compound	symmetry	case	method	mean screening shift of Sn 3d5/2 [eV]
Zr$_{5}$Cd$_{4}$SnB$_{8}$	R3m, rhombohedral	element: Sn	DFT-r2SCAN	0.09